First-principles data

[r²SCAN] ZrTi6PtSi8 (Pm): cell length a = 5.019 Å, length of lattice vector b = 3.683 Å, lattice parameter c = 13.12 Å, ρ = 5.466 g/cm^3, average nearest-neighbor distance = 2.490 Å, conventional unit cell angle β = 90.92 deg
[r²SCAN] Mg₂CdCaSe₄ (Cm, No. 8): cell length a = 16.02 Å, length of lattice vector b = 4.354 Å, lattice parameter c = 7.509 Å, ρ = 3.696 g/cm^3, average nearest-neighbor distance = 2.612 Å, conventional unit cell angle β = 117.5 deg
[GGA-PBEsol] Al2Si2O7 (C2/c): cell length a = 6.929 Å, length of lattice vector b = 7.682 Å, lattice parameter c = 9.426 Å, ρ = 3.160 g/cm^3, average nearest-neighbor distance = 1.651 Å, conventional unit cell angle β = 111.5 deg [expt.: Al2Si2O7 (metakaolinite): density = 2.6 g/cm³ (298 K)]
[LDA] Au₃AgIn (P3m1, No. 156), (0001) biaxial strain, ε = -2%: cell length a = 4.386 Å, lattice parameter c = 5.712 Å, ρ = 14.20 g/cm^3, average nearest-neighbor distance = 2.705 Å, smallest first-neighbour distance of gold = 2.676 Å, maximum distance from Au to its first-shell neighbors = 3.175 Å
[GGA-PBE] Ti₂IrPtSi₄ (Pm, No. 6), -0.5% uniaxial deformation along [010]: cell length a = 4.683 Å, length of lattice vector b = 3.830 Å, lattice parameter c = 6.518 Å, ρ = 8.457 g/cm^3, average nearest-neighbor distance = 2.412 Å, smallest first-neighbour distance of titanium = 2.386 Å
[GGA-PBE] BaCaTi2O6 (P4mm), +1.5% biaxial strain in the (001) plane: cell length a = 3.950 Å, lattice parameter c = 8.191 Å, ρ = 4.797 g/cm^3, average nearest-neighbor distance = 2.051 Å, smallest first-neighbour distance of barium = 2.783 Å, maximum distance from Ba to its first-shell neighbors = 2.808 Å
[GGA-PBE] ordered Mg₀.₂₅Cd₀.₅Zn₀.₂₅O (Pm, No. 6): cell length a = 5.396 Å, length of lattice vector b = 3.444 Å, lattice parameter c = 6.179 Å, ρ = 5.473 g/cm^3, average nearest-neighbor distance = 2.046 Å, conventional unit cell angle β = 90.05 deg
[LDA] ordered Ga₀.₂₅Al₀.₇₅As (R3m, No. 160): cell length a = 3.987 Å, lattice parameter c = 39.06 Å, ρ = 4.173 g/cm^3, average nearest-neighbor distance = 2.439 Å
[GGA-PBEsol] TiTaC (Imma, No. 74), (001) biaxial strain, ε = +0.75%: cell length a = 6.183 Å, length of lattice vector b = 6.224 Å, lattice parameter c = 8.235 Å, ρ = 10.10 g/cm^3, average nearest-neighbor distance = 2.108 Å, smallest first-neighbour distance of titanium = 2.104 Å
[r²SCAN] Y₂GeSiO₇ (Cm, No. 8), +3% uniaxial deformation along [001]: cell length a = 6.898 Å, length of lattice vector b = 8.955 Å, lattice parameter c = 4.993 Å, ρ = 4.301 g/cm^3, average nearest-neighbor distance = 1.783 Å, smallest first-neighbour distance of germanium = 1.739 Å
[GGA-PBE] Sr₂LaTaAs₄ (C2/m, No. 12), +0.5% uniaxial deformation along [010]: cell length a = 14.46 Å, length of lattice vector b = 4.142 Å, lattice parameter c = 7.256 Å, ρ = 6.173 g/cm^3, average nearest-neighbor distance = 2.839 Å, smallest first-neighbour distance of strontium = 3.096 Å
[GGA-PBE] Zr₃Ta₃Ga₄ (Amm2, No. 38), (001) biaxial strain, ε = +1.6%: cell length a = 3.598 Å, length of lattice vector b = 10.27 Å, lattice parameter c = 10.08 Å, ρ = 9.766 g/cm^3, average nearest-neighbor distance = 2.657 Å, smallest first-neighbour distance of gallium = 2.473 Å
[GGA-PBEsol] ordered Cs₀.₅K₀.₅GeCl₃ (P4/mmm, No. 123), at a pressure of 1.5 GPa: cell length a = 5.092 Å, lattice parameter c = 10.20 Å, ρ = 3.328 g/cm^3, average nearest-neighbor distance = 2.748 Å, smallest first-neighbour distance of germanium = 2.523 Å, maximum distance from Ge to its first-shell neighbors = 2.576 Å
[GGA-PBE] SrPbRu2O6 (I-42m), +1% biaxial strain in the (001) plane: cell length a = 5.624 Å, lattice parameter c = 8.000 Å, ρ = 7.783 g/cm^3, average nearest-neighbor distance = 2.124 Å, smallest first-neighbour distance of strontium = 2.580 Å, maximum distance from Sr to its first-shell neighbors = 2.812 Å
[GGA-PBE] ordered NaTa₀.₅Nb₀.₅O₃ (R3, No. 146), (0001) biaxial strain, ε = -2%: cell length a = 5.269 Å, lattice parameter c = 16.07 Å, ρ = 5.361 g/cm^3, average nearest-neighbor distance = 1.992 Å, smallest first-neighbour distance of niobium = 1.900 Å, maximum distance from Nb to its first-shell neighbors = 2.114 Å
[r²SCAN] ordered In₀.₅Ga₀.₂₅Al₀.₂₅Sb (Pmm2, No. 25), -3% uniaxial deformation along [010]: cell length a = 4.497 Å, length of lattice vector b = 8.714 Å, lattice parameter c = 6.450 Å, ρ = 5.344 g/cm^3, average nearest-neighbor distance = 2.701 Å, smallest first-neighbour distance of aluminum = 2.672 Å